{"formula": "hydroxylated bixbyite In2O3(111) surface with 3.4 bridging OH groups per nm²", "case": "surface In atom (bonded to 5 O, and to Br of the adsorbate; 1.6 Å below the adsorbate-free surface's top heavy atom) beside reacted HBr (split into Br (on In) and H (on O)), surface coverage 0.56 nm⁻²", "xc": "HSE06 ΔSCF on r2SCAN+rVV10 geometries", "remark": "its lab check passed, but had no case like this; its calibration, in a metal, may not carry over; other products may be lower", "core-level In 3d5/2 binding energy (from the vacuum level of the adsorbate-free surface, calibrated to one measured line) [eV]": 448.89}
{"formula": "pristine InP (110) facet", "case": "surface In atom (bonded to 3 P, and to Cl of the adsorbate; 0.3 Å below the adsorbate-free surface's top heavy atom) beside the adsorbed product of the step TiCl4 → TiCl3* + Cl*, surface coverage 0.68 nm⁻²", "xc": "PBEsol ΔSCF on r2SCAN+rVV10 geometries", "remark": "its lab check passed, but had no case like this; its calibration, in a metal, may not carry over; the product may have lower forms", "core-level In 3d5/2 binding energy (from the vacuum level of the adsorbate-free surface, calibrated to one measured line) [eV]": 449.18}